Calculated properties

According to PBEsol ΔSCF on r2SCAN+rVV10 geometries, a surface Hf atom (bonded to 4 F and 4 O; 2.3 Å below the adsorbate-free surface's top heavy atom) beside intact adsorbed EtOH on monoclinic HfO2(-111) fluorinated to 18.3 F atoms/nm² (coverage 0.76 per nm²) (remark: its lab check passed, but had no case like this; the surface is metastable, as it has a lower form; its calibration, in a metal, may not carry over; a bond of the surface opens; less sure for a transition metal in a compound) has a Hf 4f7/2 core ionization energy (relative to the vacuum level of the surface with no adsorbate, calibrated using one experimental peak) of 24.30 eV.